DFT results

With r2SCAN+rVV10, we obtain for the (111) surface plane of tin monoxide (Cmcm) (remark: perhaps lowered by a distortion) a surface energy γ of 0.25 J/m^2.

Calculations on the Er-Cu-Ga compound ErCu2Ga2 (P4/nmm) with r2SCAN meta-GGA yield a ΔEf of -0.47 eV/atom.

With r2SCAN+U, we obtain for CuTi2O2(PO4)2 (P21/c) a Λ50 (r2SCAN+U phonon BTE, 300 K) of 12.9 nm, a Γ_4ph/Γ_total of heat-carrying phonons at 300 K (r2SCAN+U, BTE) of 19.0 % and a fraction of bulk lattice thermal conductivity retained at a grain size of 50 nm (300 K, r2SCAN+U) of 75.4 %.

In experiments on NbSi2 (P6222), the linear thermal expansion coefficient is 8.4 10⁻⁶/K (hexagonal). With r2SCAN meta-GGA, we obtain for C40 NbSi2 (P6222) a proportion of the positive part of the thermal expansion coefficient α at 300 K cancelled by phonons with Grüneisen parameter γ < 0, from the r2SCAN functional of 0.00 %, a direction-averaged CLTE at 300 K (full QHA with r2SCAN) of 7.4 10⁻⁶/K and an absolute difference between the r2SCAN mean linear thermal expansion coefficient at 300 K and 21 × 10⁻⁶/K of 13.8 10⁻⁶/K.

With r2SCAN meta-GGA, we obtain for the (001) surface plane of CuPdSbS3 (P212121) a surface energy γ of 0.29 J/m^2.

With r2SCAN meta-GGA, we obtain for MnCoSn4 (I4/m) a mean atomic volume of 20.2 Å³ per atom.

Calculations on CuBC4N4 (P-43m) with r2SCAN+rVV10 yield a total magnetic moment per atom of 0.00 μ_B/atom.

Calculations on the Au-Pb compound Au4Pb3 (Cmcm) with r2SCAN meta-GGA yield a ΔEf of -0.07 eV/atom.